Simulation summary

LaScSe3 (P21/m, monoclinic) was studied in rev-vdW-DF2 (remark: doubtful: it includes the strain energy of another functional's geometry), where its heat of formation equals -1.8 eV atom⁻¹.

Fe substituting for Rh (FeRh) in skutterudite P3Rh (1 in 8) was studied in r2SCAN+rVV10, where its substitutional energy equals 1.1 eV.

A neutral Ga antisite on the vanadium site (Ga_V) in CuGa2V (P4/mmm, tetragonal) (32-atom cell) was studied in PBEsol, where its electronic DOS in a window of about ±0.4 eV centered on the Fermi energy equals 0.486 states/eV per atom.

Within PET-OMAD-S (machine-learned potential), Ag7Au2Ga2 (C2/m, monoclinic) is found to have a heat of formation of 0.0 eV atom⁻¹.

a (101)-oriented Pd4Si surface (P4/nbm, tetragonal) (9.1 Å film) was studied in r2SCAN, where its mean nearest-neighbour (NN) spacing equals 2.366 Å, its film thickness t from the outermost nuclear positions equals 7.876 Å and its shortest interatomic distance equals 2.280 Å.

A film, in (001) orientation, of MgPdY (about 13 Å thick (on the ordered crystal's own axes), with Lu for the outermost Y) was studied in HSE06, where its calculated E_gap equals 0.0 eV.

Within r2SCAN, the (10-10) surface of Hf6AgSb2 (P-62m) (6.7 Å film) is found to have an electronic DOS in a window of about ±0.2 eV centered on the Fermi energy of 1.213 states/eV per atom.

Within mBEEF, the (100) surface of MgRuGa (Amm2) (10.5 Å film) (remark: doubtful: it includes the strain energy of another functional's geometry) is found to have a γ_surf of 1.4 J/m2.

Within HSE06, a neutral N vacancy (site 5 of 5) in Ga4Al3N5P2 (Cm) (28-atom cell, from the pure elements) (remark: doubtful: it includes the strain energy of another functional's geometry) is found to have an E_form of 3.5 eV.

a (110)-oriented O4SnZr surface (C2/c, monoclinic) (9.2 Å film) was studied in r2SCAN+rVV10, where its ionization potential equals 6.3 eV.

Within r2SCAN, Al6AsNP4 (Pm, monoclinic) is found to have a lattice parameter a of 6.512 Å, a b lattice parameter of 3.771 Å and a c-axis lattice parameter of 9.230 Å.

A neutral Hf vacancy in HfTiSi2O8 (C222) (48-atom cell) was studied in DSH, where its calculated E_LUMO − E_HOMO equals 3.318 eV, its net spin magnetic moment per cell equals 4 Bohr magnetons and its largest local spin magnetic moment μ_spin equals 1.539 Bohr magnetons.

Within rVV10, a sheet of AsSe2 (C2/m) (2 layers) is found to have an effective mass of electrons of 0.25 mₑ.

As substituting for P (AsP) in In2MgP2 (P63/mmc, hexagonal) (1 in 16) was studied in optB88-vdW, where its electronic DOS in a window of about ±0.4 eV centered on the Fermi energy equals 0.098 states/eV per atom.

A neutral Se monovacancy (VSe) (site 5 of 7) in Cd4Se7TeZn4 (P3m1, trigonal) (48-atom cell) was studied in HSE06, where its calculated largest eigenvalue gap in the neighborhood of the Fermi level equals 0.276 eV, its calculated E_LUMO − E_HOMO equals 0.276 eV, its net spin magnetic moment per cell equals 0.003 Bohr magnetons and its largest local spin magnetic moment μ_spin equals 0.000 Bohr magnetons.

Within HSE06, a (11-20)-oriented CdHgMg2Te4 surface (P3m1, trigonal) (4.6 Å film) is found to have a calculated E_gap of 3.0 eV.